Computed values

r²SCAN+U predicts that Cu3Cr4(PO4)6 (P-1, No. 2) has a P–O nearest-neighbor distance of 1.49 Å, a Cr–O nearest-neighbor distance of 1.89 Å and a Cu–O nearest-neighbor distance of 1.91 Å.
r²SCAN+rVV10 gives Ac2NSeBr (C2/m, No. 12) an Ac–N nearest-neighbor distance of 2.46 Å, an Ac–Se nearest-neighbor distance of 3.09 Å and an Ac–Br nearest-neighbor distance of 3.23 Å.
r²SCAN+rVV10 gives P4O8 (C2/c, No. 15) a P–O nearest-neighbor distance of 1.45 Å.
r²SCAN+U gives Ba7Cr(BO3)6 (P-1, No. 2) a B–O nearest-neighbor distance of 1.36 Å, a Cr–O nearest-neighbor distance of 1.91 Å and a Ba–O nearest-neighbor distance of 2.62 Å.
r²SCAN predicts that Mn3Fe2SiC (Cmcm, No. 63) has a Fe–C nearest-neighbor distance of 2.00 Å, a Mn–C nearest-neighbor distance of 2.08 Å, a Fe–Si nearest-neighbor distance of 2.32 Å and a Mn–Fe nearest-neighbor distance of 2.49 Å.
r²SCAN gives ScAuP2 (P4/nmm, No. 129) an Au–Au nearest-neighbor distance of 2.64 Å, a P–P nearest-neighbor distance of 2.64 Å, an Au–P nearest-neighbor distance of 2.73 Å and a Sc–P nearest-neighbor distance of 2.76 Å.
r²SCAN predicts that Zr4Ge2CN (P-3m1, No. 164) has a Zr–N nearest-neighbor distance of 2.28 Å, a Zr–C nearest-neighbor distance of 2.30 Å and a Zr–Ge nearest-neighbor distance of 2.87 Å.
r²SCAN gives Nb2VMo2 (R-3m, No. 166) a Nb–Mo nearest-neighbor distance of 2.71 Å and a V–Mo nearest-neighbor distance of 2.73 Å.